Computed values

When the reaction [C2H6N]* + HfCl4 → Cl* + [C2H6N]HfCl3 at a full inhibitor layer of tris(dimethylamino)(methyl)silane (bound by SiMe(NMe2)3 → SiC5H15N2* + C2H6N*; 1.3 per nm²) on bare W(110) (1.48 nm² cell, gas at 10 Pa) is calculated with transition-state theory on optB88-vdW//r2SCAN+rVV10 (remark: not checked against measurements; an unconfirmed saddle; with estimated vibrations), the log10 of the rate constant of the reaction from the adsorbed state in s⁻¹ (250 °C) is -4.1.
When the reaction Ti(NMe2)4 → C8H23N4Ti* + H* (by C-H scission; Ti(NMe2)4 = tetrakis(dimethylamido)titanium) at a full inhibitor layer of acetic acid (bound by AcOH → C2H3O2* + ½ H2; 7.6 per nm²) on bare Ru(0001) (1.57 nm² cell, gas at 10 Pa) is calculated with transition-state theory on r2SCAN+rVV10 (remark: not checked against measurements; from a constrained structure, not a true saddle; the inhibitors move aside, over an unknown barrier; with estimated vibrations), the Arrhenius activation energy of the reaction from the adsorbed state (250 °C) is 3.70 eV, the log10 of the prefactor of the reaction from the adsorbed state in s⁻¹ (250 °C) is 8.1, the log10 of the rate constant of the reaction from the adsorbed state in s⁻¹ (250 °C) is -27.6 and the log10 of the reaction probability per collision (250 °C) is -42.2.
When CHNH₂* → CNH₂* + H* on the Si-terminated CoSi₂(111) surface is calculated with harmonic transition-state theory on r2SCAN+rVV10//rev-vdW-DF2 (remark: the same calculation in rev-vdW-DF2 missed its lab check on barriers), the log10 of the forward rate constant in s⁻¹ (200 °C) is 5.9, the log10 of the forward rate constant in s⁻¹ (300 °C) is 7.3, the log10 of the forward rate constant in s⁻¹ (400 °C) is 8.3 and the log10 of the backward rate constant in s⁻¹ (300 °C, per site at unit coverages) is 5.2.
When C bound to the Pt vacancy in PtAl₂ [Fm3̄m] is calculated with RPBE on rescaled r2SCAN geometries (remark: not checked against measurements; a lower, broken-up form of the interstitial isn't counted), the log10 of the vacancies per host atom needed to trap half of the C (100 °C) is -33.7, the log10 of the vacancies per host atom needed to trap half of the C (400 °C) is -19.1 and the log10 of the vacancies per host atom needed to trap half of the C (800 °C) is -12.4.
We ran ωB97M-V with measured sublimation enthalpies and rev-vdW-DF2's formation energy of the solid on the reaction Al(CH3CH(CH2)CH3)3(g) + Co(CH2CHCH2)(CO)3(g) → CoAl(s) + 3 CH3C(CH2)CH3(g) + 3/2 C2H2(g) + 3 CO(g) + 5/2 H2(g) (remark: this method missed its lab check) and found that its reaction enthalpy at 298 K is 3.98 eV.
We ran r2SCAN-D4//ωB97X-D3(BJ) on gaseous BeI2 (name: beryllium diiodide) (remark: not checked against measurements) and found that its vertical ionization energy is 9.44 eV, its adiabatic ionization energy is 9.48 eV, its adiabatic electron affinity is 0.85 eV and its anion vertical detachment energy is 1.78 eV.
When an O atom (bonded to 3 In and 1 Zn at 2.04 to 2.25 Å) in indium zinc oxide (amorphous, 1 In per 2 Zn) (defect-free, quenched sample 1) is calculated with LAK on r2SCAN geometries (remark: such values missed their lab check; a learned potential made the glass), the quadrupole coupling C_Q of ¹⁷O is -2.43 MHz.
When interstitial O in amorphous In-Ga-Zn oxide (In:Ga:Zn = 1:3:6) (mean over sites) is calculated with DFT (r2SCAN) (remark: a learned potential made the glass; not checked against measurements, and a related check on crystals missed; the RPA puts such levels lower in energy), the transition level below conduction band (0/-2) is 0.98 eV.